{"formula": "hydroxylated monoclinic HfO2 (001) facet with 7.6 μ-OH groups per nm²", "case": "Cl atom (bonded to Si; one of 2 alike) of intact adsorbed SiCl4, at a coverage of 0.95/nm²", "xc": "HSE06 ΔSCF on r2SCAN+rVV10 geometries", "remark": "not checked against measurements", "Cl 2p3/2 core-level shift (CLS) from the line of Cl bound to Si in gas-phase SiCl4 [eV]": -1.76}